DFT results

| Compound | Space group | System | Theory | Remark | Result |
|---|---|---|---|---|---|
| Al(CH3)ClF* → Al(CH3)F* + Cl* on the Al-terminated Al3Ti(110) surface | - | - | harmonic transition-state theory on rev-vdW-DF2 | this method missed its lab check on barriers | decadic logarithm of the forward rate coefficient in s⁻¹ at 200 °C 10.3; decadic logarithm of the forward rate coefficient in s⁻¹ at 300 °C 10.8; decadic logarithm of the forward rate coefficient in s⁻¹ at 400 °C 11.1; log₁₀(k_−1/s⁻¹), reverse step, per site with θ = 1 for each reacting adsorbate, T = 300 °C 12.5; log10 of the reactive sticking probability at 300 °C 0.0 |
| adatom of oxygen on the NbSi2(10-12) surface terminated by silicon atoms | - | 1.0 oxygen atoms per square nanometre, energetically most favourable site | rev-vdW-DF2 | - | maximum host-atom displacement 0.76 angstrom; host deformation energy 0.47 eV |
| ferroelectric orthorhombic hafnium(IV) oxide | - | V_O-V_O, charge +1, spin 1/2, on the O site with 3 Hf at a mean 2.10 Å and the O site with 4 Hf at a mean 2.18 Å, about C1 symmetry, nucleus: Hf with 6 O at 2.10 to 2.21 Å, with the most spin | HSE06 hybrid DFT | hardly checked against measurements for such a metal; the electron may be partly the host's own; the orbital term is left out, and may be large; the isotropic part lacks core polarization | principal component of A(¹⁷⁷Hf) with the smallest absolute value 153 MHz; ¹⁷⁷Hf HFC principal value Aii (second largest in magnitude) 155 MHz; principal component of A(¹⁷⁷Hf) with the largest absolute value 189 MHz |
| OH-terminated amorphous SiO2 (4.1 OH nm⁻²) | - | bis(ethylcyclopentadienyl)ruthenium adsorbed on a full inhibitor layer of (diethylamino)trimethylsilane (bound by SiMe3(NEt2) + H* → SiC3H9* + C4H11N; 2.8 per nm²), in-plane cell area 1.45 nm², pressure of the gas 10 Pa | transition-state theory on rev-vdW-DF2//r2SCAN+rVV10 | not checked against measurements; one patch of a glass that a learned potential made; the slab has a lower form; with estimated vibrations | log₁₀ of the equilibrium fractional surface coverage of the undissociated molecule at 250 °C, reactions excluded -10.1 |
| the reaction Al(CH3)ClI* → Al(CH3)Cl* + I* on Al-terminated θ-CuAl2(001) | - | - | r2SCAN+rVV10//rev-vdW-DF2 | the same calculation in rev-vdW-DF2 missed its lab check | activation energy (Ea) relative to the adsorbed reactant state 0.21 eV; TS energy vs. gas-phase reactant -1.58 eV |
| reaction Si(OH)F2-SiH3 + F⁻ (Si-Si cleavage, aqueous, Si cluster model) | - | explicit solvation by 3 further H2O, 1 mol dm⁻³ etchant, by an associative mechanism | r2SCAN-D4/SMD//B3LYP-D4 | this method missed its lab check; the change with temperature is unreliable | log10 of the Eyring rate constant per bond (s⁻¹) at 80 °C and 1 M etchant 2.9 |
| h-BN-like bulk GaN (layers kept flat) with 6.25% of the cations replaced by Mg and 2.08% of the N atoms removed for charge compensation | - | fully relaxed, single Ga45Mg3N47 SQS | DFT-LDA | the same calculation in HSE06 missed its lab check | computed electronic band gap (counting any defect levels) 0.66 eV |
| ZnInGaO4 | R3m | Pt on Ga's site, with the pure elements as reservoirs | rev-vdW-DF2 with HSE06 band edges | not checked against measurements | defect formation enthalpy with the Fermi energy at midgap 5.63 eV; defect charge state q (EF at midgap) 0.00 e |
| Al-terminated fluorite AuAl2(111) with a flat, clean surface | - | (Au) subsurface layer 0.87 Å below the top layer as cut, p(1×1) cell | PBEsol+SOC + Boltzmann transport | the same calculation in r2SCAN missed its lab check on pure metals | diffuse scattering fraction 1 - p (0 for specular scattering) 0.593; one surface's contribution to (ρ − ρ0)d in a thick film 13.95 μΩ cm nm; 1 - p, unrelaxed (0 for a specular surface) 0.599; fully diffuse value of one surface's contribution to (ρ − ρ0)d in a thick film 23.54 μΩ cm nm |
| polar orthorhombic (Pca21) ZrO2 with Mg on 3.12% of the cation sites and compensating vacancies on 1.56% of the O sites | - | clamped to the polar phase's (111) plane at -3% biaxial strain, in its own lowest orientation, one quasi-random Zr31MgO63 cell | r2SCAN+rVV10 | not checked against measurements | smallest of the three pseudocubic lattice parameters 5.027 angstrom; second-longest pseudocubic lattice parameter 5.038 angstrom; longest edge of the pseudocubic cell 5.195 angstrom |
| single Mn atom on freestanding GaS monolayer with one S vacancy in the top S layer | - | - | HSE06+rVV10 on r2SCAN+rVV10 geometries | not checked against measurements; leaving the opening costs more | barrier to cross the sheet from its most stable binding site 2.28 eV |
| aqueous cleavage of the Si-Si bond of Si(OH)-Si at a corner of a ten-atom cage cut from silicon and capped with H, as on a (111) face (a cluster model of silicon) by water | - | 3 additional explicit water molecules, pure water, direct pathway without an adduct, not the lowest path found | ωB97M-V/C-PCM//B3LYP-D4 | this method missed its lab check | ΔG‡ at 25 °C (maximum rise in G from the reactants or any prior minimum) 113.6 kJ/mol |
| amorphous Ta2O5 network | - | reaction Ta-O + H2 → Ta-H + H-O of one molecule with one Ta-O bond, for one 1.92 Å Ta–O bond chosen for its low-energy transition state, attacked Ta coordinated by 5 O, leaving O by 2 Ta, Ta–O–Ta angle 132° | r2SCAN+rVV10 | a learned potential made the glass; reducing the cations instead may be far more favourable; the attacked bond doesn't fully break | computed HOMO–LUMO gap of the transition-state cell at Γ 3.15 eV; computed HOMO–LUMO gap of the product cell at Γ 2.60 eV |
| clean platinum (111) surface | - | reaction Ru(dmbd)(CO)3 → C9H9O3Ru* + H* (by C-H scission; Ru(dmbd)(CO)3 = tricarbonyl(2,3-dimethylbutadiene)ruthenium), lateral cell area: 1.07 nm² | r2SCAN+rVV10 | this method missed its lab check on barriers; its electronic state is in doubt | transition-state energy referenced to the reactants at infinite separation -2.60 eV |
| clean (100) face of TiN versus amorphous Si3N4 carrying 4.3 NH2 and 4.3 NH groups per square nanometer | - | initial uptake of (benzene)(1,3-cyclohexadiene)ruthenium after the inhibitor aniline (100 Pa; a layer with a one-molecule gap in each cell wherever it stays), under 10 Pa of precursor | transition-state theory on rev-vdW-DF2//r2SCAN+rVV10 (no better than guessing on published processes) | this method missed its lab check on sticking probabilities; first steps on ideal surfaces, not a film's selectivity; one patch of a glass that a learned potential made; the limits are for a further step that takes 1 s or no time; the slab has a lower form; this approach missed its lab check on selectivity; uptake on Si3N4 may be too low; uptake on TiN(100) is rough | lower limit of log10(uptake rate on TiN(100) / uptake rate on Si3N4) at 150 °C -13.2; lower limit of log10(uptake rate on TiN(100) / uptake rate on Si3N4) at 250 °C -10.7; lower limit of log10(uptake rate on TiN(100) / uptake rate on Si3N4) at 350 °C -9.0; upper limit of lg(R_TiN(100)/R_Si3N4) at T = 150 °C -7.4; upper limit of lg(R_TiN(100)/R_Si3N4) at T = 250 °C -3.3; upper limit of lg(R_TiN(100)/R_Si3N4) at T = 350 °C -1.6 |
| β-trisilicon tetranitride | P63/m, no. 176 | Fe_Si, charge +1, spin 5/2, about Cs symmetry, nucleus: Si with 4 N at 1.71 to 1.76 Å, 3.23 Å from the atom with the most spin | PBEsol on HSE06 geometries | a state with opposed spins is lower; not HSE06's ground state; not a gapped ground state in this method; the isotropic part lacks core polarization | isotropic hyperfine interaction with the ²⁹Si nucleus 1.24 MHz; ²⁹Si anisotropic hyperfine parameter b (with A∥ = a + 2b) -0.37 MHz |
| otherwise hydrogen-covered silicon (110) face | - | band of the rock of SiH2 bonded to C and Si (mixed with the motion of the slab's own bonds; one mode per cell) at the reacting site before the step SiH2CH3* → SiH* + CH4(g) (at two bonded surface atoms (Si-SiH2CH3 and Si-H)), lateral cell size 1.3 nm² | r2SCAN+rVV10 | not checked against measurements; this method's intensities are noisy on Si and Ge, and weak ones by twofold or more; less sure, as it couples to atoms that were held | infrared intensity per cell for polarization perpendicular to the surface 0.0 km/mol |
| adsorbate-free Mo(110) | - | C atom (bonded to O and Mo, and to 3 Mo of the surface; C-O 1.25 Å, C-Mo 2.26 Å, C-surface Mo 2.07 to 2.62 Å) of intact adsorbed Mo(CO)6, surface coverage 0.89 nm⁻² | r2SCAN on r2SCAN+rVV10 geometries | partly dissociated, with a bond stretched by over 18% | Bader atomic charge q(C) in the electronic ground state 0.20 e; final-state Bader charge of C, including the core-hole charge -0.43 e; screening electrons gained by the adsorbate with the core hole (Bader count, which overstates charge transfer) 1.06 |
| H-free a-SiO_xC_y with 9 at.% C (cell composition Si42C10O64) | - | one CO molecule, at one cell's bottleneck, in a ring of 6 Si, 1 C and 5 O atoms, centred 1.78 Å from the nearest atom of the undisturbed glass, closest contact C to O 2.30 Å, at the transition state | r2SCAN+rVV10 | the glass is a bond-switching model; for the intact gas, which may also react with the glass | overall charge on the molecule by Bader partitioning -0.08 e; molecular bond length 1.148 angstrom; maximum displacement d_max of any glass atom 0.64 angstrom; glass strain energy 0.96 eV |
| gas-phase dissociation GaMe2(tBu)⁺ → GaMe2 + tBu⁺ | - | - | ωB97M-V//ωB97X-D3(BJ) | not checked against measurements | E_diss at 0 K 1.84 eV |
| wurtzite Al0.75Sc0.25N with Si on 8.33% of the cation sites and C on 8.33% of the anion sites | - | stress-free, one quasi-random Al32Sc12Si4C4N44 cell | r2SCAN+rVV10 | - | ε⊥(0) relative to c at fixed strain 9.46; c-axis static dielectric constant, strain-clamped 12.90 |
| clean ruthenium (0001) surface | - | tetrakis(dimethylamido)titanium adsorbed on a full inhibitor layer of bis(dimethylamino)dimethylsilane (bound by SiMe2(NMe2)2 → SiC6H17N2* + ½ H2; 1.9 per nm²), in-plane cell area 1.57 nm², pressure of the gas 10 Pa | transition-state theory on optB88-vdW//r2SCAN+rVV10 | not checked against measurements; with estimated vibrations | log₁₀ of the equilibrium fractional surface coverage of the undissociated molecule at 250 °C, reactions excluded -7.7 |
| amorphous Ga-Zn-O with Ga:Zn = 1:5 | - | Ga atom (neighbours O at 1.80, 1.84, 1.89 and 1.89 Å; nearest metal Zn at 2.65 Å; 3.98 Å from the defect) at an O vacancy holding one H (charge 0; as H on metal; the missing O was bonded to 4 Zn; nearest metals Zn at 1.8 Å, Zn at 1.8 Å, Zn at 2.2 Å, Zn at 2.7 Å and Zn at 3.3 Å) | r2SCAN meta-GGA | not checked against measurements; a learned potential made the glass; it may ionize in a larger cell; this method's Ga and In couplings were 30 to 70% too small in two measured radicals; the isotropic part lacks core polarization; this form is never the stable one in HSE06 | a_iso for ⁶⁹Ga 104 MHz; principal value of A(⁶⁹Ga) with the smallest magnitude 102 MHz; intermediate-magnitude ⁶⁹Ga A-tensor principal component 102 MHz; ⁶⁹Ga hyperfine principal value (largest in magnitude) 110 MHz |
| fully oxygen-covered TiN(111), with the O adatoms extending the N sublattice and a third of them carrying H | - | Mo atom (bonded to O and 4 Cl) of intact adsorbed MoOCl4, surface coverage 1.08 nm⁻² | r2SCAN+rVV10 | an idealized termination; a bond of the surface opens | Mo–O bond length 1.87 angstrom; distance from Mo to its nearest bonded Cl neighbour 2.27 angstrom; largest bond length d(Mo–Cl) 2.61 angstrom; z − z(top heavy atom of the adsorbate-free surface) 3.5 angstrom |
| interstitial Ca in amorphous InGaZnO4 | - | charge state q = +2, arithmetic mean over cells | DD-PBE0 on r2SCAN geometries | not checked against measurements; a learned potential made the glass; a lower path may be missing | diffusion barrier for 10 Å of travel starting at the global-minimum site 3.06 eV |
| an O vacancy near the interface of amorphous HfO2 on amorphous InGaZn4O7 | - | 2.7 Å into the amorphous InGaZn4O7 from interface 1, at a site bonded to 1 Ga + 3 Zn | r2SCAN meta-GGA | one site in one model; a metastable level in HSE06; the glass itself may hold the carrier; the same calculation in HSE06 missed its lab check | Et − Ev (+1/0), a-InGaZn4O7 1.27 eV |
| N dopant at the O site of amorphous In-Ga-O with cation ratio In:Ga = 1:2 | - | oxygen position formerly bound to one gallium (1.84 Å) and two indium atoms (2.11, 2.19 Å) | DD-PBE0 | a learned potential made the glass; not checked against measurements, and a related check on crystals missed; a single hole may be bound too weakly; one site in one model; includes a lasting rearrangement of the glass | U_eff -0.23 eV |
| V_O in the m-HfO2(010)/Mo(110) stack (two Mo(110) electrodes, O excess of 5.6 nm⁻²) | - | 4-fold Hf-coordinated site in m-HfO2, 6.9 Å from the electrode's outermost plane at interface 2, 9.4×10¹³ cm⁻² | LAK | one site in one model | defect charge state with EF aligned to the electrode Fermi level 0.00 e; Bader electrons gained by the electrode from the defect 0.00 |
| polar o-Hf0.5Zr0.5O2 with 6.25% of the cations replaced by Ce | - | film orientation (001), +2% biaxial strain, single quasi-random Hf15Zr15Ce2O64 supercell, lowest unconstrained path located for switching 32 formula units | r2SCAN meta-GGA | not checked against measurements; the path passes a structure below both polar states; its saddle is one of uniform reversal | polarization reversal barrier 9.4 meV per formula unit |
| an O vacancy in amorphous Ga-Zn oxide (Ga:Zn = 1:1) | - | 162-atom sample no. 3, Fermi level at the conduction band minimum, against ½O2 | HSE06 hybrid DFT | a learned potential made the glass; not checked against measurements | minimum formation energy among the sites for charge +2 3.21 eV; minimum formation energy among the sites for charge 0 2.84 eV |
| AlN (wurtzite), La content 8.33% of all cation sites, La in alternate (0001) layers only | - | σ = 0, Al44La4N48 cell, uniform +P → layered hexagonal → −P switching | r2SCAN meta-GGA | not checked against measurements | polarization reversal barrier 333.2 meV per formula unit; energy of the switched state relative to the initial state, with the dopant sites unchanged 0.0 meV per formula unit; half the switched polarization along c 128.3 μC cm⁻² |
| gas-phase reaction WCl2(NMe2)4 → WCl(NMe2)4 + Cl | - | - | PBE0-D3(BJ) | the functionals disagree widely | DH_298 (bond dissociation enthalpy) 290.8 kJ/mol; ΔrS(298 K, 1 bar) 146 J/(mol K) |